First-principles data

| formula | space group | system | functional | remark | result |
|---|---|---|---|---|---|
| (10-10)-oriented wurtzite ZnS surface | P63mc, No. 186 | t_film = 16.2 Å | DFT-LDA | - | mean nearest-neighbour (NN) spacing 2.256 Å; extent of the slab's atomic coordinates along the surface normal 14.32 Å; separation of the closest pair of atoms 2.171 Å |
| (10-10)-oriented Ti2Zr surface | P6/mmm, No. 191 | t_film = 8.1 Å | DFT (PBEsol) | - | mean nearest-neighbour (NN) spacing 2.707 Å; extent of the slab's atomic coordinates along the surface normal 6.524 Å; separation of the closest pair of atoms 2.573 Å |
| Ga2ZnS4 | - | (101) surface slab, slab thickness of about 9 Å, surface indexed in the ordered cell | DFT (PBEsol) | doubtful | mean nearest-neighbour (NN) spacing 2.221 Å; thickness between the outermost atoms 8.380 Å |
| (010)-oriented ordered W0.5Mo0.5Ge0.5Si1.5 surface | Amm2, No. 38 | t_film = 6.8 Å | DFT (PBEsol) | - | mean nearest-neighbour (NN) spacing 2.542 Å; extent of the slab's atomic coordinates along the surface normal 4.958 Å; separation of the closest pair of atoms 2.473 Å |